| Formula | Symmetry | Case | Theory | Remark | Result |
|---|---|---|---|---|---|
| RbBa2AsO | Pnma | (121) surface | HSE06, as a correction to r²SCAN+rVV10 | about 0.7 eV more on a face of like energy | ionization energy of the lowest-energy surface (HSE06) 1.90 eV; HSE06 electron affinity 0.57 eV |
| RaSn2O5 | P-1 | (001) surface | HSE06, as a correction to r²SCAN | - | ionization energy of the lowest-energy surface (HSE06) 4.58 eV; HSE06 electron affinity 0.58 eV |
| BO3Tl | Pnma, no. 62 | (100) slab | HSE06, as a correction to r²SCAN+rVV10 | about 0.4 eV less on a face of like energy | ionization energy of the lowest-energy surface (HSE06) 8.06 eV; HSE06 electron affinity 5.76 eV |
| Bi3Li2RbS3Se3 | C2/m, no. 12 | (001) slab | HSE06, as a correction to r²SCAN+rVV10 | - | ionization energy of the lowest-energy surface (HSE06) 2.56 eV; HSE06 electron affinity 0.69 eV |
| CsNb2O16Sc3W2 | P2/c, no. 13 | (100) slab | HSE06, as a correction to r²SCAN | - | ionization energy of the lowest-energy surface (HSE06) 4.17 eV; HSE06 electron affinity -0.73 eV |
| Ba8Bi4IrO20Rh3 | P1, no. 1 | (001) slab | HSE06, as a correction to r²SCAN+rVV10 | from the mean of two faces 0.6 eV apart | ionization energy of the lowest-energy surface (HSE06) 2.75 eV; HSE06 electron affinity 1.70 eV |
| HfN6Re2 | C2/m, no. 12 | (001) slab | HSE06, as a correction to r²SCAN+rVV10 | - | ionization energy of the lowest-energy surface (HSE06) 6.85 eV; HSE06 electron affinity 5.54 eV |
| GaLa4N5 | Cmc2_1, no. 36 | (100) slab | HSE06, as a correction to r²SCAN+rVV10 | about 0.7 eV more on a face of like energy | ionization energy of the lowest-energy surface (HSE06) 2.98 eV; HSE06 electron affinity 0.98 eV |
| Ac2LiNaO2Te2 | P4/nmm, no. 129 | (001) slab | HSE06, as a correction to r²SCAN+rVV10 | - | ionization energy of the lowest-energy surface (HSE06) 3.80 eV; HSE06 electron affinity 0.65 eV |
| Ra2Ba2O(O2)3 | Pmma | (001) surface | HSE06, as a correction to r²SCAN | - | ionization energy of the lowest-energy surface (HSE06) 3.67 eV; HSE06 electron affinity 0.34 eV |
| F2Ge3Se5 | P2_1, no. 4 | (001) slab | HSE06, as a correction to r²SCAN+rVV10 | - | ionization energy of the lowest-energy surface (HSE06) 7.63 eV; HSE06 electron affinity 5.34 eV |
| K2LaNO11Th5 | P2_1/m, no. 11 | (001) slab | HSE06, as a correction to r²SCAN | - | ionization energy of the lowest-energy surface (HSE06) 1.49 eV; HSE06 electron affinity -2.57 eV |
| CdPtSe12W3 | P312, no. 149 | (0001) slab | HSE06, as a correction to r²SCAN+rVV10 | the crystal distorts in a learned potential | ionization energy of the lowest-energy surface (HSE06) 5.74 eV; HSE06 electron affinity 4.67 eV |
| Ba3CaO9Sr | P4/nmm, no. 129 | (001) slab | HSE06, with the vacuum from r²SCAN | - | ionization energy of the lowest-energy surface (HSE06) 5.48 eV |
| AlAsS4 | P2_1/c, no. 14 | (100) slab | HSE06, as a correction to r²SCAN+rVV10 | - | ionization energy of the lowest-energy surface (HSE06) 6.85 eV; HSE06 electron affinity 4.07 eV |
| Ba3PO2N2F | C2/c | (110) surface | HSE06, as a correction to r²SCAN | about 1.7 eV less on a face of like energy | ionization energy of the lowest-energy surface (HSE06) 4.03 eV; HSE06 electron affinity -0.20 eV |